Calculated properties

Task: estimate the PET-OMat-S (machine-learned potential) result for Sb_Ge in SrMg2Zn2Ge2 in No. 166 (substitution level 1/8).
Answer: substitutional energy -0.08 eV